Computed values

DFT-HSE06 gives the (101) surface of LiSrSb (Pnma) (ending in Sb over 2 Sr, from the bulk band edges) an EA of 2.02 eV. DFT-HSE06 predicts that the (110) face of In2GeS4 (C2/m, no. 12) (terminated by half a plane of Ge over S, from the bulk band edges) has an EA of 4.24 eV. DFT-HSE06 gives the (001) face of YZr4O9 (P1, no. 1) (terminated by O over Zr and O, from the bulk band edges) an EA of 1.84 eV. DFT-r2SCAN gives the (100) face of BaSc4Si5O17 (P2_1/m, no. 11) (terminated by 2 O over Sc2O7, from the bulk band edges) an EA of 2.31 eV.